DFT results

1. PdAl$_2$ (No. 225): optB86b-vdW (remark: doubtful) density of states within about 0.4 eV of the Fermi level 0.346 states/eV per atom
2. TiIr2In (I4/mmm): vdW-DF-cx density of states within about 0.4 eV of the Fermi level 0.319 states/eV per atom
3. Zr$_3$Ir$_2$NiZn$_2$Ga (No. 8), neutral nickel-on-zinc antisite, calculated in a cell of 27 atoms: OFR2 density of states within about 0.4 eV of the Fermi level 0.686 states/eV per atom
4. Au4AgZn2Al (R-3m), neutral Au-on-Ag antisite, 32-atom cell: vdW-DF3-opt2 density of states within about 0.4 eV of the Fermi level 0.271 states/eV per atom
5. L12 TiAl3 (Pm-3m), Ir substituting for Ti, 11.1% Ir: r²SCAN+SOC density of states within about 0.4 eV of the Fermi level 0.476 states/eV per atom
6. MgMnAu14 (P4/mmm), neutral H interstitial, 32-atom cell: r²SCAN+rVV10 density of states within about 0.4 eV of the Fermi level 0.292 states/eV per atom, spin polarisation near the Fermi level -8.34 %, net spin moment of the cell 9.2 μB, largest spin moment on one atom 4.450 μB
7. Hf$_3$Zr$_3$CN$_5$ (No. 156), neutral hafnium vacancy (site 1 of 3), calculated in a cell of 36 atoms: rev-vdW-DF2 density of states within about 0.4 eV of the Fermi level 0.251 states/eV per atom
8. Cs$_3$OsO$_4$ (No. 139), neutral cesium vacancy (8-fold site), calculated in a cell of 32 atoms: r²SCAN (remark: doubtful: the cell's symmetry or starting geometry may have kept it from a lower structure) density of states within about 0.4 eV of the Fermi level 0.282 states/eV per atom
9. CaMg$_{14}$Zr (No. 187), neutral magnesium vacancy (next to 1 Ca, 10 Mg and 1 Zr), calculated in a cell of 32 atoms: GGA-PBEsol (remark: doubtful) density of states within about 0.4 eV of the Fermi level 0.537 states/eV per atom
10. Sc2Te (I4/mmm): HSE06 density of states within about 0.4 eV of the Fermi level 0.686 states/eV per atom
11. Ru$_2$Al$_3$ (No. 139), indium replacing ruthenium, 1-in-10 replacement: HSE06 density of states within about 0.4 eV of the Fermi level 0.206 states/eV per atom
12. Nb$_5$Ge$_3$ (No. 193), neutral oxygen interstitial defect, calculated in a cell of 32 atoms: HSE06 density of states within about 0.4 eV of the Fermi level 0.460 states/eV per atom
13. Ti2In5 (P4/mbm): GGA-PBEsol density of states within about 0.4 eV of the Fermi level 0.672 states/eV per atom
14. Y$_5$Si$_3$ (No. 193), rhodium replacing silicon, 1-in-12 replacement: GGA-PBEsol density of states within about 0.4 eV of the Fermi level 0.722 states/eV per atom
15. ZrTa$_2$N (No. 129): HSE06 density of states within about 0.4 eV of the Fermi level 0.466 states/eV per atom
16. Ta$_7$W$_5$ (No. 65), molybdenum replacing tungsten (next to 7 Ta and 7 W), 1-in-10 replacement: r²SCAN+SOC density of states within about 0.4 eV of the Fermi level 0.808 states/eV per atom
17. MnAgIn2S4 (I-42m): r²SCAN density of states within about 0.4 eV of the Fermi level 0.297 states/eV per atom, spin polarisation near the Fermi level -48.17 %, largest spin moment on one atom 4.107 μB
18. ScRh$_2$Si$_2$ (No. 139), platinum replacing rhodium, 1-in-10 replacement: r²SCAN density of states within about 0.4 eV of the Fermi level 0.414 states/eV per atom
19. SrIr$_2$B$_2$ (No. 70): optB86b-vdW density of states within about 0.4 eV of the Fermi level 0.195 states/eV per atom
20. HfTiSSe$_3$ (No. 156), iodine replacing selenium (site 6 of 6), 1-in-18 replacement: LDA density of states within about 0.4 eV of the Fermi level 0.389 states/eV per atom
21. Ti3RuPd4 (P4/mmm), Pt substituting for Pd (next to 8 Pd, 1 Ru and 5 Ti), 1 in 16: BEEF-vdW density of states within about 0.4 eV of the Fermi level 0.584 states/eV per atom
22. Sc$_3$P$_2$Bi (No. 194): r²SCAN+D3(BJ)+SOC density of states within about 0.4 eV of the Fermi level 0.371 states/eV per atom
23. MgIrZn2O6 (R3), neutral H interstitial, 40-atom cell: rev-vdW-DF2 density of states within about 0.4 eV of the Fermi level 0.528 states/eV per atom
24. Ta$_4$InC$_3$ (No. 194), germanium replacing carbon (site 1 of 2), doped with 16.7% germanium: WC density of states within about 0.4 eV of the Fermi level 0.406 states/eV per atom